Computed values

According to r2SCAN+rVV10, amorphous Hf0.56Nb0.44O2.22 (remark: a learned potential made the glass) has an isochoric specific heat capacity from harmonic phonons at 500 K of 0.403 J g⁻¹ K⁻¹ and an isochoric specific heat capacity from harmonic phonons at 600 K of 0.417 J g⁻¹ K⁻¹. At the r2SCAN+rVV10 level, amorphous Si0.18C0.82 (mass density 2.931 g cm⁻³) (remark: a learned potential made the glass) shows an isochoric specific heat capacity from harmonic phonons at 100 K of 0.124 J g⁻¹ K⁻¹, an isochoric specific heat capacity from harmonic phonons at 150 K of 0.272 J g⁻¹ K⁻¹, an isochoric specific heat capacity from harmonic phonons at 200 K of 0.430 J g⁻¹ K⁻¹, an isochoric specific heat capacity from harmonic phonons at 250 K of 0.583 J g⁻¹ K⁻¹, an isochoric specific heat capacity from harmonic phonons at room temperature of 0.724 J g⁻¹ K⁻¹ and an isochoric specific heat capacity from harmonic phonons at 400 K of 0.956 J g⁻¹ K⁻¹. According to r2SCAN+rVV10, amorphous Si0.42C0.42N0.16 (mass density 2.716 g cm⁻³) (remark: a learned potential made the glass) has an isochoric specific heat capacity from harmonic phonons at 100 K of 0.164 J g⁻¹ K⁻¹, an isochoric specific heat capacity from harmonic phonons at 150 K of 0.333 J g⁻¹ K⁻¹, an isochoric specific heat capacity from harmonic phonons at 200 K of 0.493 J g⁻¹ K⁻¹, an isochoric specific heat capacity from harmonic phonons at 250 K of 0.633 J g⁻¹ K⁻¹, an isochoric specific heat capacity from harmonic phonons at room temperature of 0.749 J g⁻¹ K⁻¹ and an isochoric specific heat capacity from harmonic phonons at 400 K of 0.917 J g⁻¹ K⁻¹. According to r2SCAN+rVV10, amorphous Zn0.69W0.17Ga0.14O1.41 (remark: a learned potential made the glass) has an isochoric specific heat capacity from harmonic phonons at 500 K of 0.497 J g⁻¹ K⁻¹ and an isochoric specific heat capacity from harmonic phonons at 600 K of 0.513 J g⁻¹ K⁻¹. According to r2SCAN+rVV10, amorphous B0.57Mg0.31Si0.12O1.405 (remark: a learned potential made the glass) has an isochoric specific heat capacity from harmonic phonons at 500 K of 1.15 J g⁻¹ K⁻¹ and an isochoric specific heat capacity from harmonic phonons at 600 K of 1.24 J g⁻¹ K⁻¹. At the r2SCAN+rVV10 level, amorphous In0.48Sn0.25Ga0.18Al0.09O1.625 (remark: a learned potential made the glass) shows an isochoric specific heat capacity from harmonic phonons at 100 K of 0.169 J g⁻¹ K⁻¹, an isochoric specific heat capacity from harmonic phonons at 150 K of 0.250 J g⁻¹ K⁻¹, an isochoric specific heat capacity from harmonic phonons at 200 K of 0.313 J g⁻¹ K⁻¹, an isochoric specific heat capacity from harmonic phonons at 250 K of 0.361 J g⁻¹ K⁻¹, an isochoric specific heat capacity from harmonic phonons at room temperature of 0.396 J g⁻¹ K⁻¹ and an isochoric specific heat capacity from harmonic phonons at 400 K of 0.440 J g⁻¹ K⁻¹. According to r2SCAN+rVV10, amorphous Ge9S44Sb15Te32 (remark: a learned potential made the glass) has an isochoric specific heat capacity from harmonic phonons at 100 K of 0.207 J g⁻¹ K⁻¹, an isochoric specific heat capacity from harmonic phonons at 150 K of 0.248 J g⁻¹ K⁻¹, an isochoric specific heat capacity from harmonic phonons at 200 K of 0.271 J g⁻¹ K⁻¹, an isochoric specific heat capacity from harmonic phonons at 250 K of 0.284 J g⁻¹ K⁻¹, an isochoric specific heat capacity from harmonic phonons at room temperature of 0.292 J g⁻¹ K⁻¹ and an isochoric specific heat capacity from harmonic phonons at 400 K of 0.300 J g⁻¹ K⁻¹. At the r2SCAN+rVV10 level, amorphous Hf80Lu12Ti8 oxide (remark: a learned potential made the glass) shows an isochoric specific heat capacity from harmonic phonons at 100 K of 0.118 J g⁻¹ K⁻¹, an isochoric specific heat capacity from harmonic phonons at 150 K of 0.176 J g⁻¹ K⁻¹, an isochoric specific heat capacity from harmonic phonons at 200 K of 0.222 J g⁻¹ K⁻¹, an isochoric specific heat capacity from harmonic phonons at 250 K of 0.256 J g⁻¹ K⁻¹, an isochoric specific heat capacity from harmonic phonons at room temperature of 0.281 J g⁻¹ K⁻¹ and an isochoric specific heat capacity from harmonic phonons at 400 K of 0.313 J g⁻¹ K⁻¹. At the r2SCAN level, amorphous B8Fe80P5Si7 (remark: a learned potential made the glass) shows an isochoric specific heat capacity from harmonic phonons at 500 K of 0.483 J g⁻¹ K⁻¹ and an isochoric specific heat capacity from harmonic phonons at 600 K of 0.490 J g⁻¹ K⁻¹. According to r2SCAN+rVV10, amorphous C0.48N0.22Si0.16H0.14 (mass density 2.307 g cm⁻³) (remark: a learned potential made the glass) has an isochoric specific heat capacity from harmonic phonons at 100 K of 0.195 J g⁻¹ K⁻¹, an isochoric specific heat capacity from harmonic phonons at 150 K of 0.357 J g⁻¹ K⁻¹, an isochoric specific heat capacity from harmonic phonons at 200 K of 0.517 J g⁻¹ K⁻¹, an isochoric specific heat capacity from harmonic phonons at 250 K of 0.666 J g⁻¹ K⁻¹, an isochoric specific heat capacity from harmonic phonons at room temperature of 0.801 J g⁻¹ K⁻¹ and an isochoric specific heat capacity from harmonic phonons at 400 K of 1.02 J g⁻¹ K⁻¹. According to r2SCAN+rVV10, amorphous As37Ge31S32 (remark: a learned potential made the glass) has an isochoric specific heat capacity from harmonic phonons at 500 K of 0.400 J g⁻¹ K⁻¹ and an isochoric specific heat capacity from harmonic phonons at 600 K of 0.403 J g⁻¹ K⁻¹. At the r2SCAN+rVV10 level, amorphous Si0.94B0.06O1.97 (remark: a learned potential made the glass) shows an isochoric specific heat capacity from harmonic phonons at 100 K of 0.261 J g⁻¹ K⁻¹, an isochoric specific heat capacity from harmonic phonons at 150 K of 0.410 J g⁻¹ K⁻¹, an isochoric specific heat capacity from harmonic phonons at 200 K of 0.537 J g⁻¹ K⁻¹, an isochoric specific heat capacity from harmonic phonons at 250 K of 0.645 J g⁻¹ K⁻¹, an isochoric specific heat capacity from harmonic phonons at room temperature of 0.737 J g⁻¹ K⁻¹ and an isochoric specific heat capacity from harmonic phonons at 400 K of 0.880 J g⁻¹ K⁻¹. According to r2SCAN+rVV10, amorphous Hf0.51Al0.49OxNy (N/(N+O) = 0.34) (remark: a learned potential made the glass) has an isochoric specific heat capacity from harmonic phonons at 100 K of 0.127 J g⁻¹ K⁻¹, an isochoric specific heat capacity from harmonic phonons at 150 K of 0.199 J g⁻¹ K⁻¹, an isochoric specific heat capacity from harmonic phonons at 200 K of 0.259 J g⁻¹ K⁻¹, an isochoric specific heat capacity from harmonic phonons at 250 K of 0.308 J g⁻¹ K⁻¹, an isochoric specific heat capacity from harmonic phonons at room temperature of 0.345 J g⁻¹ K⁻¹ and an isochoric specific heat capacity from harmonic phonons at 400 K of 0.395 J g⁻¹ K⁻¹. According to r2SCAN+rVV10, amorphous As8Ge47Se45 (remark: a learned potential made the glass) has an isochoric specific heat capacity from harmonic phonons at 100 K of 0.226 J g⁻¹ K⁻¹, an isochoric specific heat capacity from harmonic phonons at 150 K of 0.272 J g⁻¹ K⁻¹, an isochoric specific heat capacity from harmonic phonons at 200 K of 0.294 J g⁻¹ K⁻¹, an isochoric specific heat capacity from harmonic phonons at 250 K of 0.306 J g⁻¹ K⁻¹, an isochoric specific heat capacity from harmonic phonons at room temperature of 0.313 J g⁻¹ K⁻¹ and an isochoric specific heat capacity from harmonic phonons at 400 K of 0.320 J g⁻¹ K⁻¹. According to r2SCAN+rVV10, amorphous As0.2Sb0.4Te0.4 (remark: a learned potential made the glass) has an isochoric specific heat capacity from harmonic phonons at 500 K of 0.215 J g⁻¹ K⁻¹ and an isochoric specific heat capacity from harmonic phonons at 600 K of 0.216 J g⁻¹ K⁻¹. At the r2SCAN+rVV10 level, amorphous Y70Al11Zr10Hf9 oxynitride with 12% N (remark: a learned potential made the glass) shows an isochoric specific heat capacity from harmonic phonons at 500 K of 0.496 J g⁻¹ K⁻¹ and an isochoric specific heat capacity from harmonic phonons at 600 K of 0.511 J g⁻¹ K⁻¹.